Computed values

- Ba2SrSn3O9 (P4/mmm): r2SCAN meta-GGA formation energy -2.46 eV/atom
- monoclinic Co1 Ge1 Ni3 Si3 (Pm, monoclinic): GGA-PBE formation energy -0.46 eV/atom